Computed values

At the HISS level, Sn on Ga's site with added F near the interface of amorphous HfO2 on amorphous InGaZnO4 (1.1 Å into the amorphous InGaZnO4 from interface 1) (remark: one site in one model; the passivant doesn't stay bonded at the defect; includes a wider rearrangement of the stack; involves a charge at which the stack's own anions bond to each other; the same calculation in HSE06 missed its lab check) shows a (+2/0) charge transition level above the VBM of amorphous InGaZnO4 of 2.11 eV.

At the HISS level, N_O + H near the interface of amorphous SiO2 on amorphous InGaZnO4 (d_int = 1.1 Å (in a-InGaZnO4, from interface #2)) (remark: one site in one model; a metastable level in HSE06; the passivant doesn't stay bonded at the defect; includes a wider rearrangement of the stack; an unsure charge correction; the same calculation in HSE06 missed its lab check) shows a (+2/+1) charge transition level above the VBM of amorphous InGaZnO4 of 1.22 eV.

According to HISS, substitutional nitrogen (N_O) near the interface in an amorphous Al2O3-on-InGaZnO4 stack, both layers amorphous (d = 0.6 Å from interface 2 into a-InGaZnO4, first shell 1 Al / 1 Ga / 1 In) (remark: one site in one model; the glass itself may hold the carrier; the same calculation in HSE06 missed its lab check) has a (0/-1) charge transition level above the VBM of amorphous InGaZnO4 of 2.91 eV.